Calculated properties

L12 ZrRh<sub>3</sub>, +2.4% biaxial strain in the (111) plane by r²SCAN → lattice parameter along the a axis 3.974 angstrom, density ρ 10.59 g cm⁻³, mean distance to the closest neighbouring atom 2.775 angstrom, shortest Zr nearest-neighbour distance 2.775 angstrom, first-shell Zr bond distance (max.) 2.845 angstrom, out-of-plane strain normal to (111) -1.407 %; vs expt.: unstrained ZrRh3 (Cu3Au-type, Pm-3m): a = 3.928 Å (zirconium-rich limit of homogeneity range)
SbSO [I4/mmm], -2% uniaxial strain along [110] by r²SCAN → avg. transverse strain ε<sub>T</sub> 0.459 %
Ti<sub>2</sub>FeIr<sub>2</sub>PdAl<sub>2</sub> [P-4m2], +2% biaxial strain in the (001) plane by WC → theoretical energy gap 0.00 eV
AuPd<sub>4</sub> [I4/mmm] by EAM (force field) → lowest zone-center optical phonon frequency (negative if imaginary) 91.02 cm^-1
NbTaW<sub>2</sub>Si<sub>2</sub> [Fmm2] by r²SCAN+SOC → volume per atom 15.2 Å^3/atom
Ba2Ir2CuRhB4 [C222] by r²SCAN → lowest zone-center optical phonon frequency (negative if imaginary) 74.88 cm^-1
TaNb<sub>2</sub>Mo [Immm], on the lattice of HfNb2Mo by r²SCAN+SOC → electronic density of states near the Fermi level (within about 0.2 eV) 0.964 states/eV per atom, average Fermi velocity 4.422 10⁵ m/s
MgInNO [Pmc2<sub>1</sub>] by r²SCANh → theoretical E<sub>g</sub> (direct) 1.690 eV
Ag<sub>2</sub>CdSnS<sub>4</sub> [I-42m], on the lattice of Ag2ZnSnS4 by LAK → theoretical E<sub>g</sub> (direct) 1.104 eV
RbKCa2As2 [P4mm] by GGA-PBEsol (remark: without LO-TO splitting) → ω<sub>max</sub>(Γ) 224 cm^-1
Ag<sub>2</sub>CuAl<sub>3</sub> [P3m1] by PET-MAD-S 1.6 (machine-learned potential) → lowest zone-center optical phonon frequency (negative if imaginary) 47.25 cm^-1
PbHg<sub>3</sub>TeSe<sub>3</sub> [Cm] by TASK (remark: doubtful) → m<sub>e</sub>* 0.30 mₑ
NaAuZn<sub>2</sub>Sn [I4mm], on the lattice of SrAuZn2Sn by HSE (remark: without LO-TO splitting) → ω<sub>max</sub>(Γ) 154 cm^-1
ScBiO2I2 [P4mm] by rVV10 → volume per atom 23.4 Å^3/atom
B4N2AsP [Pm], at 3 GPa by GGA-PBEsol → lowest zone-center optical phonon frequency (negative if imaginary) 158.2 cm^-1
Li<sub>2</sub>LaPd<sub>2</sub> [Fmmm] by GGA-PBEsol → theoretical energy gap 0.00 eV
Ca2Hg2SiGe [P-6m2] by PET-OMAD-S (machine-learned potential) (remark: without LO-TO splitting) → ω<sub>max</sub>(Γ) 270 cm^-1
WPd2In [P4/mmm] by GGA-PBEsol (remark: doubtful) → ρ(300 K) 16.1 μΩ cm
Ca<sub>2</sub>HgZnTe<sub>4</sub> [R3m] by r²SCAN → volume per atom 37.6 Å^3/atom
Ga<sub>3</sub>AsSb<sub>2</sub> [Imm2] by GGA-PBEsol → volume per atom 26.5 Å^3/atom
Al<sub>3</sub>BNP<sub>3</sub> [Cm], at 6 GPa by HSE → first-shell B bond distance (max.) 1.594 angstrom, ΔV/V -4.751 %
Sr<sub>2</sub>AgAu<sub>3</sub>Al<sub>6</sub> [P-6m2] by r²SCAN+SOC → electronic density of states near the Fermi level (within about 0.4 eV) 0.305 states/eV per atom
CaMg<sub>2</sub>PAs [P3m1] by r²SCAN → lattice parameter along the a axis 4.286 angstrom, unit-cell parameter c 7.037 angstrom, density ρ 2.885 g cm⁻³, mean distance to the closest neighbouring atom 2.689 angstrom
ScRhCuSi [F-43m] by PET-OMAD-S (machine-learned potential) → bulk modulus K 157 GPa
Li2PdO2 [Immm] by GGA-PBEsol → theoretical energy gap 1.22 eV
Be2Zn3S2Te3 [R3m] by GGA-PBEsol → bulk modulus K 62 GPa
FeCo<sub>2</sub>AlC [P4/mmm], -2% biaxial strain in the (100) plane by MACE-MPA-0 (machine-learned potential) → E<sub>strain</sub> 12.70 meV per atom, mean biaxial stress (tension positive) -10.45 GPa
LaZn<sub>2</sub>P<sub>2</sub> [I4/mmm] by DFT-LDA → volume per atom 17.6 Å^3/atom
AgRhPdZn [F-43m] by GGA-PBEsol → enthalpy of formation -0.08 eV per atom
γ-MoC [P-6m2], +3% biaxial strain in the (10-10) plane by sX-LDA → theoretical energy gap 0.00 eV; vs expt.: unstrained MoC (phase not stated): band gap = 0 eV (a metal, no gap)
MgBe<sub>3</sub>O<sub>4</sub> [P6<sub>3</sub>mc] by PET-OMAD-S (machine-learned potential) → elastic constant C<sub>44</sub> 100.4 GPa, frequency of the highest optical mode at Γ in the computed cell 822.5 cm^-1, enthalpy of mixing ΔH<sub>mix</sub> from the P63mc end members BeO and MgO 72.27 meV per atom, Poisson's ratio (Voigt–Reuss–Hill average) 0.285, aggregate compressional wave velocity V<sub>P</sub> 9.979 km s⁻¹, aggregate shear-wave velocity V<sub>S</sub> 5.474 km s⁻¹
In<sub>4</sub>GaAl<sub>3</sub>Sb<sub>8</sub> [I-4m2] by PET-MAD-S 1.6+D3(BJ) (machine-learned potential) → bulk modulus K 47 GPa